DFT results

| Crystal | Space group | Case | Method | Longest distance from P to its first shell of neighbours [Å] | Mean transverse strain [%] |
|---|---|---|---|---|---|
| orthorhombic Ru3Ni3P4 | Pmm2, orthorhombic | ε_[001] = +1.6%, uniaxial | PBE | 2.674 | -0.966 |
| monoclinic GaAl3P2As2 | Pm, monoclinic | ε_[001] = +2.4%, uniaxial | PBEsol | 2.401 | -0.589 |